a-InGaZnO4 (low density, 5.53 g/cc), O atom (bonded to 1 In and 2 Ga; 3.80 Å from the defect) at an O vacancy holding one H (charge -1; as H on metal; the missing O was bonded to 3 In and 1 Zn; nearest metals In at 1.7 Å, Zn at 2.0 Å, In at 2.5 Å, In at 2.7 Å and In at 2.8 Å) by r2SCAN (remark: not checked against measurements; a learned potential made the glass; it may ionize in a larger cell; metals trap two of the electrons, and in HSE06 such forms are almost never as stable as charge +1; without the cell's charged background, about 0.2 eV higher per unit of positive charge; with the core hole its sign may differ) -> initial-state O 1s core-level binding energy shift relative to the O average in the defect-free film 0.69 eV, initial-state chemical shift of the O 1s XPS binding energy from the same atom's defect-free value -0.06 eV
amorphous phase of In-Ga-Zn-O with 2:1:2 cation stoichiometry, O atom (bonded to 2 Ga and 1 Zn; to 1 In and 2 Ga without the defect; 3.18 Å from the defect) at an O vacancy holding one H (charge -1; as H on metal; the missing O was bonded to 2 In and 2 Zn; nearest metals In at 2.2 Å, In at 2.2 Å, Zn at 2.5 Å, Zn at 2.9 Å and Zn at 3.0 Å) by r2SCAN (remark: not checked against measurements; a learned potential made the glass; it may ionize in a larger cell; metals trap two of the electrons, and in HSE06 such forms are almost never as stable as charge +1; includes a lasting rearrangement of the glass; without the cell's charged background, about 0.2 eV higher per unit of positive charge; with the core hole its sign may differ) -> initial-state O 1s core-level binding energy shift relative to the O average in the defect-free film -0.52 eV, initial-state chemical shift of the O 1s XPS binding energy from the same atom's defect-free value -0.53 eV
amorphous phase of In-Ga-Zn-O with 1:2:1 cation stoichiometry, O atom (bonded to 2 In and 1 Ga; to 3 In and 1 Ga without the defect; 2.20 Å from the defect) at an O vacancy (charge +2; the missing O was bonded to 3 In; nearest metals In at 2.3 Å, In at 2.5 Å, In at 2.7 Å, Ga at 3.3 Å and Ga at 3.9 Å) by r2SCAN (remark: not checked against measurements; a learned potential made the glass; without the cell's charged background, about 0.2 eV higher per unit of positive charge; with the core hole its sign may differ) -> initial-state O 1s core-level binding energy shift relative to the O average in the defect-free film 0.42 eV, initial-state chemical shift of the O 1s XPS binding energy from the same atom's defect-free value 0.51 eV
amorphous In-Ga-Zn oxide (In:Ga:Zn = 5:1:3), O atom (bonded to 2 In, 1 Ga and 1 Zn; 3.06 Å from the defect) at an O vacancy (charge +2; the missing O was bonded to 3 In and 1 Ga; nearest metals In at 2.3 Å, In at 2.3 Å, Ga at 2.5 Å, In at 2.6 Å and In at 3.4 Å) by r2SCAN (remark: not checked against measurements; a learned potential made the glass; without the cell's charged background, about 0.2 eV higher per unit of positive charge; with the core hole its sign may differ) -> initial-state O 1s core-level binding energy shift relative to the O average in the defect-free film -0.09 eV, initial-state chemical shift of the O 1s XPS binding energy from the same atom's defect-free value -0.12 eV
amorphous phase of In-Ga-Zn-O with 2:1:1 cation stoichiometry, O atom (bonded to 2 In, 1 Ga and 1 Zn; 3.84 Å from the defect) at an O vacancy (charge +2; the missing O was bonded to 4 In; nearest metals In at 2.1 Å, In at 2.5 Å, In at 2.6 Å, In at 2.7 Å and Zn at 3.6 Å) by r2SCAN (remark: not checked against measurements; a learned potential made the glass; without the cell's charged background, about 0.2 eV higher per unit of positive charge; with the core hole its sign may differ) -> initial-state O 1s core-level binding energy shift relative to the O average in the defect-free film 0.46 eV, initial-state chemical shift of the O 1s XPS binding energy from the same atom's defect-free value 0.23 eV
amorphous In-Ga-Zn oxide (In:Ga:Zn = 3:2:1), O atom (bonded to 4 In; 3.81 Å from the defect) at an O vacancy holding one H (charge +1; as H on metal; the missing O was bonded to 2 In and 2 Ga; nearest metals Ga at 2.1 Å, In at 2.2 Å, In at 2.2 Å, Ga at 2.4 Å and In at 3.5 Å) by r2SCAN (remark: not checked against measurements; a learned potential made the glass; without the cell's charged background, about 0.2 eV higher per unit of positive charge; with the core hole its sign may differ) -> initial-state O 1s core-level binding energy shift relative to the O average in the defect-free film -0.39 eV, initial-state chemical shift of the O 1s XPS binding energy from the same atom's defect-free value 0.06 eV
amorphous phase of In-Ga-Zn-O with 4:2:3 cation stoichiometry, O atom (bonded to 2 In, 1 Ga and 1 Zn; 2.26 Å from the defect) at an O vacancy holding one H (charge +1; as H on metal; the missing O was bonded to 2 In and 2 Ga; nearest metals Ga at 1.8 Å, Ga at 2.1 Å, In at 2.5 Å, In at 2.5 Å and Zn at 3.2 Å) by r2SCAN (remark: not checked against measurements; a learned potential made the glass; without the cell's charged background, about 0.2 eV higher per unit of positive charge; with the core hole its sign may differ) -> initial-state O 1s core-level binding energy shift relative to the O average in the defect-free film 0.60 eV, initial-state chemical shift of the O 1s XPS binding energy from the same atom's defect-free value 0.47 eV
amorphous indium-gallium oxide (3:1 In:Ga), O atom (bonded to 3 In and 1 Ga; 3.08 Å from the defect) at interstitial H (charge +1; as a hydroxyl; nearest metals In at 2.6 Å, In at 2.7 Å, In at 2.8 Å, In at 2.9 Å and In at 3.0 Å) by r2SCAN (remark: not checked against measurements; a learned potential made the glass; includes a lasting rearrangement of the glass; without the cell's charged background, about 0.2 eV higher per unit of positive charge; with the core hole its sign may differ) -> initial-state O 1s core-level binding energy shift relative to the O average in the defect-free film 0.61 eV, initial-state chemical shift of the O 1s XPS binding energy from the same atom's defect-free value 0.20 eV
amorphous phase of In-Ga-Zn-O with 2:2:1 cation stoichiometry, O atom (bonded to 2 In, 1 Ga and 1 Zn; 3.35 Å from the defect) at interstitial H (charge -1; as a hydroxyl; nearest metals Ga at 2.3 Å, In at 2.5 Å, In at 2.7 Å, In at 2.9 Å and Zn at 3.2 Å) by r2SCAN (remark: not checked against measurements; a learned potential made the glass; metals trap two of the electrons, and in HSE06 such forms are almost never as stable as charge +1; without the cell's charged background, about 0.2 eV higher per unit of positive charge; with the core hole its sign may differ) -> initial-state O 1s core-level binding energy shift relative to the O average in the defect-free film 0.26 eV, initial-state chemical shift of the O 1s XPS binding energy from the same atom's defect-free value 0.17 eV
amorphous phase of In-Ga-Zn-O with 1:1:2 cation stoichiometry, O atom (bonded to 1 In and 3 Zn; 3.79 Å from the defect) at an O vacancy (charge 0; the missing O was bonded to 1 In and 2 Zn; nearest metals In at 1.8 Å, Zn at 1.8 Å, Zn at 2.2 Å, Zn at 2.8 Å and In at 3.4 Å) by r2SCAN (remark: not checked against measurements; a learned potential made the glass; with the core hole its sign may differ) -> initial-state O 1s core-level binding energy shift relative to the O average in the defect-free film 0.37 eV, initial-state chemical shift of the O 1s XPS binding energy from the same atom's defect-free value -0.13 eV
amorphous phase of In-Ga-Zn-O with 4:1:1 cation stoichiometry, O atom (bonded to 3 In and 1 Ga; 2.87 Å from the defect) at interstitial H (charge +1; as a hydroxyl; nearest metals Ga at 2.4 Å, In at 2.6 Å, In at 2.6 Å, In at 2.9 Å and Ga at 3.2 Å) by r2SCAN (remark: not checked against measurements; a learned potential made the glass; without the cell's charged background, about 0.2 eV higher per unit of positive charge; with the core hole its sign may differ) -> initial-state O 1s core-level binding energy shift relative to the O average in the defect-free film 0.27 eV, initial-state chemical shift of the O 1s XPS binding energy from the same atom's defect-free value 0.31 eV
amorphous phase of In-Ga-Zn-O with 1:1:4 cation stoichiometry, O atom (bonded to 1 In and 3 Zn; 2.83 Å from the defect) at an O vacancy (charge 0; the missing O was bonded to 1 In and 3 Zn; nearest metals Zn at 1.5 Å, Zn at 1.7 Å, In at 1.9 Å, Zn at 2.5 Å and Zn at 3.6 Å) by r2SCAN (remark: not checked against measurements; a learned potential made the glass; with the core hole its sign may differ) -> initial-state O 1s core-level binding energy shift relative to the O average in the defect-free film 0.33 eV, initial-state chemical shift of the O 1s XPS binding energy from the same atom's defect-free value 0.28 eV